First-principles data

Formula	Symmetry	System	Functional	Calculated bandgap energy [eV]
Ta3NaK2O9	P-3m1	-	r2SCAN-L	2.38
RuRb4O4	C2/m	+1.12% shear, axes [100] and [010]	HSE	1.95